Computed values

r²SCAN predicts that an In atom (bonded to 5 O; 3.94 Å from the defect) at interstitial H (charge +1; as a hydroxyl; nearest metals Ga at 2.5 Å, Zn at 2.6 Å, Zn at 2.8 Å, In at 2.9 Å and In at 2.9 Å) in amorphous In-Ga-Zn oxide (In:Ga:Zn = 2:3:1) (remark: such values missed their lab check, which had only other elements; a learned potential made the glass) has a C_Q(¹¹⁵In) of 213 MHz and an asymmetry parameter of the nuclear quadrupole interaction of 0.79. RPBE on rescaled r²SCAN geometries predicts that P at a vacancy trap site in Pt (platinum) [Fm-3m] (remark: not checked against measurements; run without spin, though r2SCAN would give the crystal moments) has a common logarithm of the vacancy content per matrix atom that puts half of the P in P–vacancy complexes at 100 °C of -15.4, a common logarithm of the vacancy content per matrix atom that puts half of the P in P–vacancy complexes at 400 °C of -9.3 and a common logarithm of the vacancy content per matrix atom that puts half of the P in P–vacancy complexes at 800 °C of -6.5. LDA + Kubo-Greenwood on PBEsol geometries gives randomly placed Si atoms on Zr sites in ZrSi2 [Cmcm] (11.8 per 100 lattice sites, or 35% of the Zr sites, atoms at rest, averaged over directions) (remark: the lattice partly rebuilt itself on relaxing; not fully relaxed) a ρ<sub>res</sub> of 150 micro-ohm cm and a ratio of residual resistivity ρ<sub>0</sub> to defect content of 13 μΩ cm per % of sites. optB88-vdW on rev-vdW-DF2 geometries predicts that an ordered monolayer of the alkyne C20H38 (R-C≡CH → RCC* + ½ H2, R = octadecyl) on bare TiN(100) surface (3.2 molecules per nm², 2 per cell) (remark: not checked against measurements) has a per-molecule reaction energy ΔE<sub>r</sub> (from the uncoated surface and gaseous reactant, ΔE<sub>r</sub> < 0 favorable) of -2.53 eV. PBEsol ΔSCF on r²SCAN+rVV10 geometries gives an N atom (in C4H12NSi; bonded to 2 C and Si, and to Ta of the surface) of reacted SiMe2(NMe2)2 (split into C4H12NSi (on Ta), C2H5N (on Ta) and H (on Ta)) on bare Ta(110) slab (coverage 0.81 per nm²) (remark: its lab check passed, but had no case like this; other products may be lower) a binding energy of the N 1s photoemission line (zero at the Fermi level, calibrated using one measured line) of 399.23 eV. DD-RSH-CAM predicts that substitutional Ir on the Zn site in ZnO (zinc oxide) has a PL FWHM (300 K, hole capture, initial charge +1) of 0.69 eV. harmonic transition-state theory on rev-vdW-DF2 predicts that the surface step CpIr(cod)* → CpIr(cyclo[CCH<sub>2</sub>CH<sub>2</sub>CHCHCH<sub>2</sub>CH<sub>2</sub>CH])* + H* on the Ir(111) surface (cod: 1,5-cyclooctadiene) (remark: this method missed its lab check on barriers; an adsorbate's ring lies on the surface, and has nearly left its metal) has a log10 of the reverse rate constant in s⁻¹ at 300 °C, per site at unit coverages of -12.5. r²SCAN gives B on Al's site next to Sc on Al's site in wurtzite AlN [P63mc] (charge 0, C1 symmetry, local vibrational mode: the 2nd highest of 2, mostly of atoms other than the defect's B, in a phonon gap) (remark: its lab check passed, but had no case like this) an isotopic shift Δν in the harmonic approximation (¹⁰B relative to ¹¹B at the B atom of the defect) of 1.3 cm^-1. r²SCAN gives Mn in an interstitial position in MgZn<sub>7</sub>Se<sub>8</sub> [F-43m] (an ordered alloy) a Bader charge on Mn for defect charge state q = +2 of 1.05 e and a Bader charge on Mn for defect charge state q = +1 of 0.84 e. r²SCAN+rVV10 gives the etch step *In + *OH + HCl(g) → *In-Cl + H2O(g) (HCl turning OH into H2O, with its Cl going to In; once the site has reacted with 1 HCl) on bare amorphous InGaZnO4 (1.16 nm² cell) (remark: not checked against measurements; a higher saddle may lie on the way; one patch of a glass that a learned potential made; other bonds change too; the path doesn't form the gaseous product; the reference surface relaxed to a lower form) an effective activation energy E<sub>a</sub>,eff (largest uphill climb from any state to a later one, desorption included) of 1.26 eV. GGA-PBEsol gives wurtzite-type ZnO with beryllium substituted on 25% of the cation sites ((0001) film at +3% biaxial strain, one quasi-random Zn36Be12O48 cell, uniform polarization reversal through the layered hexagonal structure) (remark: not checked against measurements) a switching barrier E<sub>b</sub> of 157.8 meV per formula unit, a total energy change on polarization reversal with the dopant configuration frozen of -2.5 meV per formula unit and a half of the polarisation reversal 2P_s along the c-axis of 81.2 μC/cm². rev-vdW-DF2 predicts that an ordered monolayer of the carboxylic acid C11H5F17O2 (R-COOH → RCOO* + ½ H2, R = 1H,1H,2H,2H-perfluorodecyl) on bare Ni(111) (3.21 molecules per nm², 1 per cell) (remark: this kind of calculation missed its lab check) has a height of the monolayer's topmost atom above that of the uncoated surface, excluding hydrogen atoms of 14.1 angstrom.